Calculated properties

Al4Co6MnV (I4/mmm) by TASK (remark: doubtful) → theoretical electronic band gap 0.00 eV
AsRuTi (P-62m) by HSE → formation energy from the elements -0.90 eV atom⁻¹
Ge5Si (P-3m1) by r2SCANh → theoretical min. direct gap 0.660 eV
NbPt2Ru (P4/mmm) by PET-MAD-S 1.6 (machine-learned potential) → formation energy from the elements -0.58 eV atom⁻¹
Cd4ZnSe5 (I-4m2) by N12 (remark: without LO-TO splitting) → highest phonon wavenumber at q = 0 (without LO–TO splitting) 208 cm⁻¹
IrNaTe2 (P63/mmc), +1.5% biaxial strain in the (0001) plane by PET-OMat-S (machine-learned potential) → average volume per atom 26.9 Å^3/atom
BiNaSe2 (R-3m) by HSE → theoretical min. direct gap 1.923 eV
Co2PdNi2 (C2/m) by PBEsol+DMFT → theoretical electronic band gap 0.00 eV
Ta4NiAl (I422) by MACE-MPA-0 (machine-learned potential) → elastic stiffness coefficient c44 53.64 GPa, Poisson's ratio (Hill) 0.360, vL (polycrystal) 4.638 km s⁻¹, transverse acoustic velocity vT in polycrystalline form 2.171 km s⁻¹, Debye temperature from elastic constants 285.7 K
V2W3 (R-3m) by r²SCAN → resistivity ρ at 300 K 6.3 uOhm cm
ScNiAl (P-62m) by rev-vdW-DF2 → formation energy from the elements -0.66 eV atom⁻¹
TlHF2 (R-3m) by r²SCAN → lowest q = 0 optical phonon frequency ν_opt (minus sign if imaginary) 54.44 cm⁻¹, orientationally averaged electronic relative permittivity εr,∞ 2.375, n_avg (long-wavelength limit, mean over directions) 1.541, extraordinary minus ordinary refractive index -0.021